According to r2SCAN+rVV10, benzaldehyde adsorbed on bare monoclinic WO3(001) (molecularly adsorbed at 0.92 per nm²) has a shortest O-W bond length between adsorbate and surface of 2.24 Å, a largest-magnitude change in C-C bond length on adsorption (signed) of -0.030 Å, a largest Δd(C-O) on adsorption of 0.027 Å and a largest Δd(C-H) on adsorption of -0.016 Å.